1. Ca1 Hf1 Na1 Nb1 O6 in F-43m: r2SCAN density 5.539 g/cm³, mean distance to the nearest neighbour 2.150 Å, lattice constant a 8.022 Å, mean distance from the Ca site to its 12 nearest neighbours 2.836 Å
2. O6 Pb1 Sn2 Sr1 in P4/nbm: HSE06 density 7.820 g/cm³, mean distance to the nearest neighbour 2.166 Å, lattice constant a 5.691 Å, lattice constant c 8.237 Å
3. W6PtRh in P4/mmm: r2SCAN density 18.71 g/cm³, mean distance to the nearest neighbour 2.794 Å, lattice constant a 3.962 Å, lattice constant c 7.921 Å, mean distance from the Rh site to its 12 nearest neighbours 2.795 Å
4. RuTe5 in Cmmm: PBEsol density 7.496 g/cm³, mean distance to the nearest neighbour 2.789 Å, lattice constant a 4.012 Å, lattice constant b 14.06 Å, lattice constant c 5.804 Å, mean distance from the Ru site to its 6 nearest neighbours 2.720 Å
5. W3Al in P4/mmm: r2SCAN density 15.38 g/cm³, mean distance to the nearest neighbour 2.724 Å, lattice constant a 3.295 Å, lattice constant c 5.751 Å, mean distance from the W site to its 14 nearest neighbours 2.922 Å
6. Mn4CoNi7Al4 in P-43m: PBEsol density 7.138 g/cm³, mean distance to the nearest neighbour 2.465 Å, lattice constant a 5.703 Å, mean distance from the Ni site to its 8 nearest neighbours 2.470 Å
7. Al1 Mn2 Pt1 in P4/mmm: r2SCAN (remark: not the ground state) density 9.549 g/cm³, mean distance to the nearest neighbour 2.694 Å, lattice constant a 3.810 Å, lattice constant c 3.976 Å, mean distance from the Pt site to its 12 nearest neighbours 2.734 Å
8. C7H6N4Te3 in P-1: HSE06+D3 density 2.903 g/cm³, mean distance to the nearest neighbour 1.361 Å, lattice constant a 8.370 Å, lattice constant b 8.361 Å, lattice constant c 9.365 Å, mean distance from the Te site to its first shell of neighbours 2.410 Å
9. Te4 V2 Zr1 in Cm: r2SCAN density 6.358 g/cm³, mean distance to the nearest neighbour 2.811 Å, lattice constant a 14.59 Å, lattice constant b 4.045 Å, lattice constant c 7.019 Å, β of the conventional cell 117.5 °
10. In2 O1 S5 Si2 in Cm: HSE06 density 3.771 g/cm³, mean distance to the nearest neighbour 2.077 Å, lattice constant a 5.997 Å, lattice constant b 10.70 Å, lattice constant c 6.363 Å, β of the conventional cell 94.78 °
11. C8H9NS in P-1: HSE06+D3 density 1.289 g/cm³, mean distance to the nearest neighbour 1.142 Å, lattice constant a 6.174 Å, lattice constant b 7.621 Å, lattice constant c 8.534 Å, mean distance from the S site to its first shell of neighbours 1.650 Å
12. Cd9Li in Pmmm: PBEsol density 8.330 g/cm³, mean distance to the nearest neighbour 2.979 Å, lattice constant a 3.090 Å, lattice constant b 4.350 Å, lattice constant c 15.11 Å, mean distance from the Cd site to its 12 nearest neighbours 3.067 Å
13. CoPt2Ni9 in P4/mmm: PBEsol density 12.03 g/cm³, mean distance to the nearest neighbour 2.477 Å, lattice constant a 3.562 Å, lattice constant c 10.63 Å, mean distance from the Pt site to its 12 nearest neighbours 2.540 Å
14. C4 Ge1 N4 O4 in P21/c: r2SCAN+D3(BJ) density 2.189 g/cm³, mean distance to the nearest neighbour 1.226 Å, lattice constant a 11.01 Å, lattice constant b 7.276 Å, lattice constant c 9.143 Å, β of the conventional cell 94.21 °
15. C6Cl2Sb2S4 in P21/c: r2SCAN+D3(BJ) density 2.708 g/cm³, mean distance to the nearest neighbour 1.693 Å, lattice constant a 3.565 Å, lattice constant b 11.06 Å, lattice constant c 16.28 Å, β of the conventional cell 100.5 °
16. Ni6 P1 Ti1 in P4/mmm: r2SCAN density 8.235 g/cm³, mean distance to the nearest neighbour 2.447 Å, lattice constant a 3.524 Å, lattice constant c 6.999 Å, mean distance from the P site to its 12 nearest neighbours 2.452 Å
17. Mn3 Se1 Te3 Zn1 in P3m1: r2SCAN density 4.832 g/cm³, mean distance to the nearest neighbour 2.646 Å, lattice constant a 4.374 Å, lattice constant c 14.35 Å, mean distance from the Mn site to its 4 nearest neighbours 2.690 Å
18. indium orthotantalate (InTaO4) in Pnc2: HSE06 density 8.229 g/cm³, mean distance to the nearest neighbour 1.950 Å
19. Ga4 Li3 Mg1 in P-4m2: r2SCAN density 4.165 g/cm³, mean distance to the nearest neighbour 2.745 Å, lattice constant a 4.648 Å, lattice constant c 5.980 Å, mean distance from the Ga site to its 10 nearest neighbours 2.809 Å
20. Si5 Sn2 in R3m: PBEsol density 3.763 g/cm³, mean distance to the nearest neighbour 2.422 Å, lattice constant a 4.064 Å, lattice constant c 69.92 Å, mean distance from the Sn site to its 4 nearest neighbours 2.576 Å
21. SrWNiAs2 in I-4m2: PBEsol density 8.132 g/cm³, mean distance to the nearest neighbour 2.608 Å, lattice constant a 3.955 Å, lattice constant c 12.53 Å, mean distance from the W site to its 4 nearest neighbours 2.441 Å
22. CoRhAl5 in R3m: r2SCAN density 4.918 g/cm³, mean distance to the nearest neighbour 2.539 Å, lattice constant a 2.827 Å, lattice constant c 43.43 Å, mean distance from the Rh site to its 12 nearest neighbours 2.685 Å
23. Hf1 Nb1 S4 in P-3m1: r2SCAN+rVV10 density 5.287 g/cm³, mean distance to the nearest neighbour 2.509 Å, lattice constant a 3.511 Å, lattice constant c 23.51 Å, mean distance from the S site to its 3 nearest neighbours 2.509 Å
24. Fe1 Hf1 Mn1 Sn2 in I-4m2: PBEsol density 9.624 g/cm³, mean distance to the nearest neighbour 2.668 Å, lattice constant a 3.833 Å, lattice constant c 12.37 Å, mean distance from the Sn site to its 5 nearest neighbours 2.609 Å
25. Cd1 Mg1 Te4 Zn2 in P3m1: HSE06 density 5.094 g/cm³, mean distance to the nearest neighbour 2.717 Å, lattice constant a 4.457 Å, lattice constant c 14.74 Å, mean distance from the Zn site to its 4 nearest neighbours 2.698 Å
26. Al1 Ga1 P2 in Cm: r2SCAN density 3.232 g/cm³, mean distance to the nearest neighbour 2.361 Å, lattice constant a 14.33 Å, lattice constant b 3.853 Å, lattice constant c 9.205 Å, β of the conventional cell 105.8 °
27. TiTaRu2Si4 in P4mm: r2SCAN density 7.653 g/cm³, mean distance to the nearest neighbour 2.556 Å, lattice constant a 3.780 Å, lattice constant c 8.251 Å, mean distance from the Si site to its first shell of neighbours 2.859 Å
28. Ca2SnO4 in Fddd: r2SCAN density 4.048 g/cm³, mean distance to the nearest neighbour 2.061 Å, lattice constant a 6.549 Å, lattice constant b 10.70 Å, lattice constant c 12.31 Å, mean distance from the Ca site to its 6 nearest neighbours 2.416 Å
29. Au2In3Sn2 in I4mm: PBEsol density 10.21 g/cm³, mean distance to the nearest neighbour 3.001 Å, lattice constant a 3.288 Å, lattice constant c 29.35 Å, mean distance from the Sn site to its first shell of neighbours 3.300 Å
30. vanadium(IV) sulfide (VS2) in P42/mnm: PBEsol density 3.814 g/cm³, mean distance to the nearest neighbour 2.274 Å, lattice constant a 5.660 Å, lattice constant c 3.127 Å, mean distance from the S site to its 3 nearest neighbours 2.300 Å
31. Al2 O7 Ti2 in C2/m: r2SCAN density 3.461 g/cm³, mean distance to the nearest neighbour 1.816 Å, lattice constant a 6.183 Å, lattice constant b 8.174 Å, lattice constant c 5.107 Å, β of the conventional cell 103.4 °
32. Mg2NiO4 in Cmmm: HSE06 density 4.083 g/cm³, mean distance to the nearest neighbour 1.927 Å, lattice constant a 5.923 Å, lattice constant b 8.221 Å, lattice constant c 2.861 Å, mean distance from the Ni site to its 6 nearest neighbours 1.874 Å